DFT results

- TiNa$_2$Cl$_4$ (110) in Pbam, #55, top layer Na, then Cl, from the bulk band edges: HSE ionization energy 4.41 eV
- double perovskite La$_2$LiSbO$_6$ (010), top layer O, then O, from the bulk band edges: r²SCAN ionization energy 6.65 eV
- Zn$_4$CdSe$_5$ (001) in I$\bar{4}$m2, #119, top layer a half layer of Zn, then Se, Zn, Se, Zn, Se and Cd, from the bulk band edges: HSE ionization energy 5.97 eV
- Ga$_2$CuAgO$_4$ (11$\bar{2}$0) in P$\bar{6}$m2, #187, top layer Ga2CuAgO4, then Ga2CuAgO4, from the bulk band edges: HSE ionization energy 5.29 eV
- NiSi$_3$P$_4$ (110) in I$\bar{4}$2m, #121, top layer NiSiP$_2$, then Si$_2$P$_2$, from the bulk band edges: HSE ionization energy 5.66 eV
- GaZn$_2$O$_2$N (100) in Cmc2$_1$, #36, top layer ZnO, then GaN, from the bulk band edges: HSE ionization energy 6.43 eV
- Al$_2$Ag$_2$Te$_3$S (11$\bar{1}$) in C2, #5, top layer S, then AgAlTe, from the bulk band edges: r²SCAN+rVV10 ionization energy 5.68 eV
- CoC$_2$O$_4$·2H$_2$O (20$\bar{1}$) in C2/c, #15, top layer 2 H, then O, from the bulk band edges: HSE ionization energy 6.13 eV